Formula  Space group  Case  Method  Remark  Result
Ge₄S₅Se₂Te  Cm, monoclinic  using the Sn₄S₅Se₂Te cell parameters  DFT-PBEsol  -  average nearest-neighbor distance ⟨dNN⟩ 2.500 Å; average distance from the Ge site to its 6 nearest neighbors 2.592 Å
PtMn  P4/mmm  +1.5% shear strain between [100] and [001]  DFT-PBE  -  average nearest-neighbor distance ⟨dNN⟩ 2.707 Å; shortest Mn nearest-neighbour distance 2.707 Å; longest Mn–neighbour distance in the first coordination sphere 2.795 Å
ordered AlP₀.₂₅Sb₀.₇₅  P4̄m2, tetragonal  +4.5% [001]/[110] shear strain  DFT-PBEsol  -  average nearest-neighbor distance ⟨dNN⟩ 2.559 Å; shortest P nearest-neighbour distance 2.442 Å; longest P–neighbour distance in the first coordination sphere 2.469 Å
ordered GaSe₀.₅S₀.₅  -  nanosheet, biaxial in-plane strain ε = +2%  DFT-PBE  -  average nearest-neighbor distance ⟨dNN⟩ 2.454 Å; thickness d from the bottommost to the topmost atom 4.683 Å; shortest Se nearest-neighbour distance 2.496 Å; longest Se–neighbour distance in the first coordination sphere 2.496 Å
Nb4CN3  Cmmm  +1.5% shear strain between [001] and [100]  DFT-r2SCAN  -  average nearest-neighbor distance ⟨dNN⟩ 2.173 Å; shortest N nearest-neighbour distance 2.204 Å; longest N–neighbour distance in the first coordination sphere 2.313 Å
ScGe₂SbSe₅  P3m1, trigonal  +3% uniaxial deformation along [11̄00], cell otherwise fixed  rev-vdW-DF2  -  average nearest-neighbor distance ⟨dNN⟩ 2.708 Å; shortest Ge nearest-neighbour distance 2.706 Å; longest Ge–neighbour distance in the first coordination sphere 3.020 Å
SnPtS₂Se₂  P3m1, trigonal  +3.38% [112̄0]/[0001] shear strain  PBE+D3(BJ)  -  average nearest-neighbor distance ⟨dNN⟩ 2.537 Å; shortest S nearest-neighbour distance 2.435 Å; longest S–neighbour distance in the first coordination sphere 2.622 Å
ordered Ga₀.₅Al₀.₅P  Cm, monoclinic  -2.25% uniaxial deformation along [010], cell otherwise fixed  DFT-PBE  -  average nearest-neighbor distance ⟨dNN⟩ 2.359 Å; shortest Al nearest-neighbour distance 2.356 Å; longest Al–neighbour distance in the first coordination sphere 2.372 Å
SbNbS4  P-6m2  +2% biaxial strain in the (0001) plane, other dimensions held  PBE+D3(BJ)  -  average nearest-neighbor distance ⟨dNN⟩ 2.582 Å; shortest Nb nearest-neighbour distance 2.515 Å; longest Nb–neighbour distance in the first coordination sphere 2.515 Å
Au₂In  Amm2, orthorhombic  -  DFT-PBE  doubtful  average nearest-neighbor distance ⟨dNN⟩ 2.876 Å; cell parameter a 4.389 Å; cell parameter along the c axis 16.32 Å
SnPtSe4  -  sheet, -1% biaxial strain in its plane  DFT-PBEsol  -  average nearest-neighbor distance ⟨dNN⟩ 2.531 Å; thickness d from the bottommost to the topmost atom 3.031 Å; shortest Se nearest-neighbour distance 2.502 Å; longest Se–neighbour distance in the first coordination sphere 2.690 Å
NbO  Pm-3m  +2% biaxial strain in the (001) plane, other dimensions held  DFT-PBEsol  -  average nearest-neighbor distance ⟨dNN⟩ 2.110 Å; shortest Nb nearest-neighbour distance 2.096 Å; longest Nb–neighbour distance in the first coordination sphere 2.138 Å
SnGeSb₄S₈  Cm, monoclinic  using the SnGeSb₄Se₈ cell parameters  DFT-PBEsol  -  average nearest-neighbor distance ⟨dNN⟩ 2.495 Å; d_avg (S site to first-shell neighbours) 2.789 Å
ordered Mg₀.₅Zn₀.₅O  P3m1, trigonal  +2% uniaxial deformation along [0001], cell otherwise fixed  DFT-PBEsol  -  average nearest-neighbor distance ⟨dNN⟩ 1.985 Å; shortest Mg nearest-neighbour distance 1.973 Å; longest Mg–neighbour distance in the first coordination sphere 2.004 Å
GeBiSbTe₄  -  nanosheet, biaxial in-plane strain ε = -0.5%  DFT-PBEsol  -  average nearest-neighbor distance ⟨dNN⟩ 2.966 Å; thickness d from the bottommost to the topmost atom 11.09 Å; shortest Ge nearest-neighbour distance 2.801 Å; longest Ge–neighbour distance in the first coordination sphere 2.801 Å
In₂AlNAs₂  Imm2, orthorhombic  +2.4% [001]/[010] shear strain  DFT-r2SCAN  -  average nearest-neighbor distance ⟨dNN⟩ 2.327 Å; shortest In nearest-neighbour distance 2.294 Å; longest In–neighbour distance in the first coordination sphere 2.587 Å
Sn₃TeSe₅  P31m, trigonal  using the Pt₃TeSe₅ cell parameters  DFT-PBEsol  -  average nearest-neighbor distance ⟨dNN⟩ 2.652 Å; average distance from the Sn site to its 6 nearest neighbors 2.694 Å
ditin trioxide  P2₁/c, monoclinic  using the Pb₂O₃ cell parameters  DFT-r2SCAN  -  average nearest-neighbor distance ⟨dNN⟩ 2.116 Å; d_avg (Sn site to first-shell neighbours) 2.178 Å
CdMg₂ZnO₄  Pm, monoclinic  +1.12% [010]/[001] shear strain  DFT-PBEsol  -  average nearest-neighbor distance ⟨dNN⟩ 1.989 Å; shortest O nearest-neighbour distance 1.929 Å; longest O–neighbour distance in the first coordination sphere 2.213 Å
MoAg  Cmmm  +1.5% shear strain between [010] and [100]  DFT-PBEsol  -  average nearest-neighbor distance ⟨dNN⟩ 2.612 Å; shortest Mo nearest-neighbour distance 2.612 Å; longest Mo–neighbour distance in the first coordination sphere 3.346 Å
trigonal tellurium  -  -2.25% biaxial strain in (0001), no Poisson relaxation  PBE+D3(BJ)  -  average nearest-neighbor distance ⟨dNN⟩ 2.921 Å; shortest Te nearest-neighbour distance 2.921 Å; longest Te–neighbour distance in the first coordination sphere 2.921 Å
Co₃NiGe₂  Pm, monoclinic  +4.5% [100]/[010] shear strain  DFT-PBEsol  -  average nearest-neighbor distance ⟨dNN⟩ 2.339 Å; shortest Co nearest-neighbour distance 2.312 Å; longest Co–neighbour distance in the first coordination sphere 2.837 Å
germanium monophosphide  -  nanosheet, biaxial in-plane strain ε = +0.5%  DFT-r2SCAN  -  average nearest-neighbor distance ⟨dNN⟩ 2.343 Å; thickness d from the bottommost to the topmost atom 4.872 Å; shortest P nearest-neighbour distance 2.334 Å; longest P–neighbour distance in the first coordination sphere 2.376 Å
matlockite-type BaFCl  P4/nmm, tetragonal  +2.4% biaxial strain in (001), no Poisson relaxation  DFT-PBE  -  average nearest-neighbor distance ⟨dNN⟩ 2.893 Å; shortest Ba nearest-neighbour distance 2.703 Å; longest Ba–neighbour distance in the first coordination sphere 2.703 Å